Computed values

W (Pm-3n), F trapped at a vacancy, the lowest of the inequivalent W sites, vacancies in equilibrium, under 1 bar of F2, if no compound forms by PBEsol on rescaled r2SCAN geometries (remark: not checked against measurements) -> log10 of the fluorine solubility (atoms per host atom) at 100 °C -38.2, log10 of the fluorine solubility (atoms per host atom) at 400 °C -22.7, log10 of the fluorine solubility (atoms per host atom) at 800 °C -15.5
hexagonal TaN (P-62m), F_i defect, HF/H2 atmosphere at 1 bar per gas, in the absence of compound formation by RPBE on rescaled r2SCAN geometries (remark: not checked against measurements) -> log10 of the fluorine solubility (atoms per host atom) at 100 °C -36.5, log10 of the fluorine solubility (atoms per host atom) at 400 °C -22.7, log10 of the fluorine solubility (atoms per host atom) at 800 °C -16.2
cubic CoAl (Pm-3m), F_i defect, HF/H2 atmosphere at 1 bar per gas, in the absence of compound formation by r²SCAN (remark: not checked against measurements; run without spin, though r2SCAN would give the crystal moments) -> log10 of the fluorine solubility (atoms per host atom) at 100 °C -61.0, log10 of the fluorine solubility (atoms per host atom) at 400 °C -35.6, log10 of the fluorine solubility (atoms per host atom) at 800 °C -23.8
RuSi (Pm-3m), interstitial F, under 1 bar each of HF and H2, if no compound forms by r2SCAN+rVV10 on rescaled r2SCAN geometries (remark: not checked against measurements) -> log10 of the fluorine solubility (atoms per host atom) at 100 °C -73.4, log10 of the fluorine solubility (atoms per host atom) at 400 °C -42.6, log10 of the fluorine solubility (atoms per host atom) at 800 °C -28.3